With r2SCAN+rVV10, we obtain for orthorhombic Cu1 Te3 Y4 (Cmmm) a density of 5.97 g/cm³, an energy above competing phases of 49 meV/atom, a cohesive energy of 4.83 eV/atom and a states at Fermi level of 0.71 per eV per atom.
With r2SCAN+rVV10, we obtain for monoclinic ordered AgGaTe<sub>1.5</sub>Se<sub>0.5</sub> (C2) a density of 5.92 g/cm³, an energy above competing phases of 9 meV/atom and a cohesive energy of 3.17 eV/atom.
With r2SCAN+U, we obtain for trigonal Cr1 Gd1 O6 Te1 (P-31c) a density of 6.35 g/cm³ and an energy above competing phases of -16 meV/atom.
With r²SCAN, we obtain for BaGa3Sn (I4mm) a density of 6.19 g/cm³, an energy above competing phases of 18 meV/atom, a cohesive energy of 3.23 eV/atom and a states at Fermi level of 0.23 per eV per atom.